crystal  symmetry  measured  method  result
CoSO4  Cmcm  ordered moment 3.3 μB (α, for Co, 4.2 K)  r²SCAN+U  largest local moment 2.62 μB; J<sub>s</sub> 0.00 T; energy change from FM to the most stable non-FM ordering -7.1 meV per magnetic atom
Cl<sub>6</sub>Cs<sub>2</sub>La  Fm-3m  -  r²SCAN+U  largest local moment 0.15 μB; J<sub>s</sub> 0.04 T; magnitude of the spin polarisation of the Fermi-level density of states 94 %; energy change from FM to the most stable non-FM ordering 5 meV per magnetic atom